Simulation summary

Q: What does HSE06 on r2SCAN geometries give for an O atom (bonded to 3 In and 1 Ga; to 2 In and 1 Ga without the defect; 2.78 Å from the defect) at interstitial H (charge -1; as H on metal; nearest metals Zn at 1.8 Å, In at 2.0 Å, Ga at 2.8 Å, Ga at 3.1 Å and In at 3.2 Å) in a-InGaZnO4 (remark: such values missed their lab check; a learned potential made the glass; usually not the lowest form at this charge)?
A: The ¹⁷O quadrupole coupling constant (C_Q) is -4.13 MHz.

Q: What does r2SCAN meta-GGA give for interstitial nitrogen diffusion in Ni3Si (Pm-3m, no. 221) (remark: not checked against measurements; reaching this path from the most stable site may cost more)?
A: The migration barrier for 3D diffusion without ZPE correction is 1.20 eV and the ZPE-corrected migration barrier for 3D diffusion is 1.15 eV.

Q: What does DFT (PBEsol) give for AlN:Ca,O (rock salt, Ca cation fraction 4.17%, O anion fraction 4.17%) (stress-free, Al46Ca2N46O2 SQS supercell, one configuration) (remark: the same calculation in r2SCAN+rVV10 missed its lab check)?
A: The ΔE relative to wurtzite is 223.8 meV per formula unit.

Task: estimate the r2SCAN+rVV10 result for a free-standing (010) film of 8 cation layers cut from brookite (Pbca) TiO2 (indexed on a 9.2 × 5.4 × 5.1 Å cell, bare) (remark: not checked against measurements).
Answer: E_surf (mean of both faces) 1.3 J m-2 and magnitude of the vacuum-level offset between the two faces 0.01 eV

Q: What does transition-state theory on optB88-vdW//r2SCAN+rVV10 give for the reaction [C2H3O2]* + HfCp2Cl2 → Cl* + [C2H3O2]Hf(C5H5)2Cl (HfCp2Cl2 = dichlorobis(cyclopentadienyl)hafnium) at a full inhibitor layer of acetic acid (bound by AcOH + NH2* → C2H3O2* + NH3; 4.3 per nm²) on a-Si3N4 with 4.3 NH2/nm² and 4.3 NH/nm² (A = 1.16 nm², P = 10 Pa) (remark: not checked against measurements; from a constrained structure, not a true saddle; its edge-sharing tetrahedra may be unusually reactive; one patch of a glass that a learned potential made; the slab has a lower form; with estimated vibrations)?
A: The Arrhenius activation energy at 250 °C, relative to the adsorbed state is 2.44 eV, the log10 of the rate constant from the adsorbed state in s⁻¹ at 250 °C is -12.1 and the log10 of the reactive sticking coefficient at 250 °C is -20.1.

Q: What does LDA on r2SCAN+rVV10 geometries give for an m-HfO2 (011) slab in vacuum (P21/c, 3 cation layers) (uncovered surfaces) (remark: not checked against measurements)?
A: The E_surf (mean of both faces) is 2.0 J m-2, the energy difference E − E_m (m: bulk monoclinic P21/c phase) is 1546.2 meV per cation and the magnitude of the vacuum-level offset between the two faces is 0.60 eV.

Q: What does r2SCAN meta-GGA give for the H_i defect in A-type La2O3 (total magnetic moment 0 μB for q = +1 and 1 μB for q = 0) (remark: one charge is never the lowest (negative U); the host also self-traps holes; such values missed their lab check)?
A: The PL FWHM (0 K, hole capture, initial charge 0) is 0.46 eV.

Q: What does LAK on r2SCAN geometries give for ZnO (P63mc) with F on 6.25% of the O sites (2.6×10²¹ cm⁻³) (periodic array of neutral dopants, at the undoped r2SCAN lattice, no spin-orbit coupling) (remark: the same calculation in HSE06 missed its lab check)?
A: The E_F relative to the VB edge is 2.979 eV, the energy upshift ΔE of the fundamental absorption edge is 1.743 eV, the optical (conductivity) effective mass of electrons is 0.589 m_0 and the unscreened plasma frequency is 2.49 eV.

Task: estimate the ωB97M-V/SMD//B3LYP-D4 result for the second transition state in the aqueous oxidation of the Si-Ge bond of SiH(GeH3)(SiH3)-GeH3 (a cluster model of SiGe) by H2O2 (3 further explicit waters, etchant at 1 mol/L, multistep oxidation; at this point: Ge-O forms, Si-Ge breaks, O-O breaks and 2 H transfers).
Answer: Wiberg bond index of the Si–Ge bond to the leaving group 0.61, IAO charge on the central Si atom 0.47 e and leaving-germanium IAO charge 0.07 e

Task: estimate the r2SCAN+rVV10 result for HfCp2Cl2 adsorbed on α-cristobalite SiO2(101) with 2.4 OSiMe3 and 2.4 OH per nm² (0.61 intact molecules per nm²) (remark: distant slab atoms move, so it may depend on the cell's size; one of several forms of this termination).
Answer: Bader net charge on the adsorbed molecule or its fragments 0.03 e and adsorption-induced vacuum level shift -0.35 eV

Q: What does PBEsol + dilute-defect thermodynamics give for TiSi2 (Fddd) (0.2 at.% excess Si, with a the shortest axis and c the longest) (remark: the same calculation in r2SCAN missed its lab check on diffusion in compounds; a lower path may exist)?
A: The effective activation energy for divacancy-mediated diffusion along the c axis at 300 °C (formation + migration) is 5.25 eV.

Q: What does ωB97M-V without VV10//ωB97X-D3(BJ) give for gaseous InH2(OMe) (name: dihydrido(methoxo)indium) (remark: not checked against measurements)?
A: The mean static electronic polarisability is 8.20 Å3.

Task: estimate the r2SCAN+rVV10 on rescaled PBEsol geometries result for a (553) slab of NiSi2 (fluorite structure, unreconstructed, terrace ending in a whole Si-Ni-Si layer, vicinal to (111), second lowest-energy edge termination in PBEsol at midway chemical potentials, whose least coordinated atom is Ni with 4 neighbours, with 1 fewer Si atom per period than the crystal and its terraces would have) (remark: not checked against measurements).
Answer: E_surf (chemical potentials midway between the pure elements' limits) 1.5 J m-2

Q: What does r2SCAN+rVV10 give for the etch step (*Si)GeF3 + HCl(g) → *SiH + GeClF3(g) (HCl breaking the last Ge-Si back bond) on Si(111), with one H on each top Si atom (1.15 nm² cell)?
A: The change in outward dipole moment per cell from the initial surface to the transition state is -0.04 e Å, the Hirshfeld (stockholder) charge of the reacting silicon atom in the activated complex is 0.04 e, the Hirshfeld (stockholder) charge of the reacting germanium atom in the activated complex is 0.54 e, the Hirshfeld (stockholder) charge of the reacting chlorine atom in the activated complex is -0.10 e, the Hirshfeld (stockholder) charge of the reacting hydrogen atom in the activated complex is 0.00 e and the Δμ per cell along the outward normal (final minus initial surface, any gaseous product removed) is 0.58 e Å.

Task: estimate the transition-state theory on r2SCAN+rVV10 result for MoO2Cl2 adsorbed on a full inhibitor layer of ethanol (bound by EtOH + OH* → C2H5O* + H2O; 5.4 per nm²), less one molecule per cell, on amorphous Al2O3 surface bearing 7.2 OH groups per nm² (A = 1.11 nm², P = 10 Pa) (remark: not checked against measurements; one patch of a glass that a learned potential made; the slab has a lower form; with estimated vibrations).
Answer: lg θ_eq for molecular adsorption at 400 °C, with no reactions considered -7.2

Task: estimate the RPBE//rev-vdW-DF2 result for H2O adsorbed on Si-terminated CoSi2(111) precovered with 5.4 SiCl per nm² (1.12 nm² cell) (remark: the same calculation in rev-vdW-DF2 missed its lab check on clean surfaces).
Answer: adsorption energy ΔE_ads (exothermic negative) -0.03 eV and adsorption energy penalty vs. the clean surface (positive = weaker binding) 0.00 eV

Q: What does CCSD(T)//PBE0-D3(BJ) give for the gas-phase reaction SiMe3(OMe) + NH3 → SiMe2(NH2)(OMe) + CH4 (remark: not checked against measurements; the barrier from the reactants' complex may be much higher)?
A: The ΔH‡ (298 K), one step, relative to separated reactants is 202.5 kJ mol⁻¹.

Task: estimate the r2SCAN with semicore states result for a Zn atom (bonded to 4 O at 1.95 to 2.09 Å) in amorphous In-Ga-Zn oxide (In:Ga:Zn = 2:1:2) (defect-free, quenched sample 3) (remark: such values missed their lab check; a learned potential made the glass; the sign means little, as η is near 1).
Answer: C_Q (e²qQ/h) of ⁶⁷Zn 18.4 MHz

Task: estimate the optB88-vdW//r2SCAN+rVV10 result for the reaction O-H* + RuO4 → O-RuO3(OH)* on fully OH-covered 4H-SiC(0001) with one OH on each top Si site (simulation cell cross-section 0.98 nm²) (remark: r2SCAN+rVV10 missed its lab check on barriers; a higher saddle may lie on the way; an electron probably moves on adsorption; on the hexagonally stacked one of this polytype's two terraces; the path was followed in a higher electronic state).
Answer: activation energy from the adsorbed state 1.42 eV

Q: What does optB88-vdW//rev-vdW-DF2 give for c-C(CHCH2)CHCHCHCHCH/Ru(10-11) (remark: the same calculation in rev-vdW-DF2 missed its lab check on binding energies)?
A: The ΔG of adsorption at 200 °C and a pressure of 10 Pa, harmonic adsorbate model is -2.29 eV, the ΔG of adsorption at 300 °C and a pressure of 10 Pa, harmonic adsorbate model is -1.97 eV and the ΔG of adsorption at 400 °C and a pressure of 10 Pa, harmonic adsorbate model is -1.65 eV.

Task: estimate the r2SCAN meta-GGA result for the Li_Ga–Sn_Ga center in hexagonal GaN (charge 0, C1 symmetry, local vibrational mode: the 2nd highest of 5, mainly a stretch of N-Li, in a phonon gap).
Answer: squared amplitude of the normalised mass-weighted eigenvector on one N atom at a distance of 2.19 Å from the defect Li 0.57, fractional contribution of the defect's lithium atom to the kinetic energy of the mode 0.14 and squared amplitude of the normalised mass-weighted eigenvector on one N atom at a distance of 1.97 Å from the defect Li 0.07

Task: estimate the HSE06 on r2SCAN geometries result for InAs (F-43m) with Si on 3.12% of the In sites (5.6×10²⁰ cm⁻³) (periodic array of neutral dopants, at the undoped r2SCAN+rVV10 lattice, no spin-orbit coupling) (remark: this method missed its lab check; the sampled k-points may miss some valleys).
Answer: optical (conductivity) effective mass of electrons 0.236 m_0 and unscreened plasma frequency 1.80 eV

Q: What does CCSD(T)//ωB97X-D3(BJ) give for F atom loss from gaseous AlF2Cl to form AlFCl (remark: not checked against measurements)?
A: The bond strength (BDE, 0 K) is 6.68 eV.

Q: What does ωB97M-V/SMD//B3LYP-D4 with no outer waters give for the aqueous species Fe(H2P2O7)(H2O)4⁺ (octahedral, sextet, ligand bound by 2 phosphoryl O, protonated at phosphoryl O ×2; ligand, in any protonation state: pyrophosphate)?
A: The IAO net charge q(Fe) is 1.96 e, the IAO-derived net charge of bound H2P2O7 is -1.41 e, the average net charge per water ligand from IAO population analysis is 0.11 e, the net atomic charge of the most positive H from IAO population analysis is 0.452 e and the spin density condensed to the iron atom is 4.37.

Task: estimate the r2SCAN+rVV10 result for monoclinic (P21/c) HfO2 with Ce on 6.25% of the cation sites (clamped to the polar phase's (001) plane at -2% biaxial strain, in its own lowest orientation, one quasi-random Hf30Ce2O64 cell).
Answer: density (ρ) 10.229 g/cm^3 and effective IR-active phonon frequency 355 cm^-1

Task: estimate the scalar-relativistic r2SCAN result for the isolated neutral F–Ca diatomic system (lowest electronic state found, relative to the separated-atom limit) (remark: not checked against measurements).
Answer: pair interaction energy at an interatomic distance of 0.125 Å 9156.9 eV, pair interaction energy at an interatomic distance of 0.15 Å 6725.4 eV, pair interaction energy at an interatomic distance of 0.2 Å 3922.6 eV, pair interaction energy at an interatomic distance of 0.25 Å 2454.5 eV, pair interaction energy at an interatomic distance of 0.3 Å 1632.5 eV and pair interaction energy at an interatomic distance of 0.35 Å 1146.9 eV

Q: What does HSE06 on r2SCAN+rVV10 geometries give for Mg_Zn at the 180° (10-10) domain wall in wurtzite ZnO (inversion domain boundary of zigzag IDB* type, charge state 0, wall area per defect 101 Å²) (remark: not checked against measurements)?
A: The binding energy of the defect to the domain wall, positive for attraction is 0.015 eV and the defect energy offset between the two domains, magnitude is 0.000 eV.

Task: estimate the r2SCAN on r2SCAN+rVV10 geometries result for one triplet O2 molecule in amorphous SiC:H dielectric whose H atomic fraction is 42% (represented by Si40C44H60) (remark: not checked against measurements; the glass is a bond-switching model; the search can miss sites where the gas takes an electron or reacts).
Answer: E_sol (most stable site, vs. free gas, < 0 if bound, median of 5 cells) 0.10 eV

Task: estimate the DFT (PBEsol) result for amorphous Zr4Al3 (a-Zr4Al3) (rapidly cooled from the liquid state) (remark: a learned potential made the glass).
Answer: mass density (ρ_m) 5.32 g/cm^3 and volume change from the P6/mmm crystal with as many atoms (uncertain by 0.5 points or more) 3.3 %

Q: What does ωB97M-V//ωB97X-D3(BJ) give for gaseous TaClBr2 (name: dibromochlorotantalum) (remark: a ground state's spin is unsure)?
A: The positive-ion energy change on relaxing from the neutral's geometry is -0.28 eV and the E(anion, optimized) − E(anion, neutral geometry) is -0.23 eV.

Task: estimate the LAK on r2SCAN geometries result for 4H-SiC (P63mc) with B on 2.08% of the C sites (1.0×10²¹ cm⁻³) (periodic array of neutral dopants, site beside 4 Si (quasi-cubic), at the undoped r2SCAN lattice, site symmetry 3m, no spin-orbit coupling) (remark: not checked against measurements; another form is close in energy, and other methods may prefer it).
Answer: projection of the CBM state onto B 0.5 % and energy of the minority-spin conduction band edge relative to the majority-spin edge 0.001 eV

Q: What does PBEsol on rescaled r2SCAN geometries give for a free-standing 1.94 nm thick (100) film of RuAl (Pm-3m, no. 221) (conduction along [010] at 300 K, 13 layers of atoms, each face ending in aluminum) (remark: not checked against measurements)?
A: The ballistic conductance per unit width for a Fermi level shift of -0.2 eV is 30.7 G₀/nm, the ballistic conductance per unit width for a Fermi level shift of -0.1 eV is 28.4 G₀/nm, the ballistic conductance per unit width for a Fermi level shift of +0.1 eV is 22.6 G₀/nm and the ballistic conductance per unit width for a Fermi level shift of +0.2 eV is 19.4 G₀/nm.